Q: What does DFT-r2SCAN give for O interstitial at the Lomer dislocation in cubic C (Fd-3m, cubic) (Burgers vector 1/2⟨110⟩, line along ⟨110⟩, glide plane (001), core structure: 5/7 ring, one defect per 10.1 Å of line) (remark: the crystal between the cell's cores is strongly sheared)?
A: The nearest-neighbor distance of O at the dislocation core, charge state 0 is 1.33 Å, the Löwdin charge on O at the dislocation core in charge state 0 is -0.33 e, the distance of the lowest-energy site from the dislocation core centre, charge state 0 is 0.8 Å and the percentage excess in Voronoi volume, in the pristine core, at its preferred site in charge state 0 is 14.1 %.